Simulation summary

BaMnAs₂ (Imm2, No. 44) by DFT (r2SCAN) → magnetization M 0.0 μ_B/atom
SrHgO₂ (P6₃/mmc, No. 194) by DFT (r2SCAN) → magnetization M 0.0 μ_B/atom
Be₃MnN₃ (Cmcm, No. 63) by DFT (r2SCAN) → density ρ 3.89 g/cc, formation energy with respect to competing phases 95 meV/atom, crystal binding energy relative to isolated atoms 5.08 eV atom⁻¹
TaSBr₃ (P1̄, No. 2) by hybrid DFT (HSE06) → calculated E_g (direct) 2.62 eV
Ti₆Nb₇Mo₃Cu₂ (P4mm, No. 99) by DFT (r2SCAN) → magnetization M 0.0 μ_B/atom
K3Ni2Cl2F5 (I4/mmm) by DFT (r2SCAN) → formation energy -2.4 eV atom⁻¹
CdPtCl4 (P-42c) by DFT (r2SCAN) → formation energy -0.9 eV atom⁻¹
Ra₂CoNbO₆ (I4/mmm, No. 139) by r2SCAN+U → max. atomic moment 2.93 μB, net magnetization 0.00 T, energy change from FM to the most stable non-FM ordering -21 meV per magnetic atom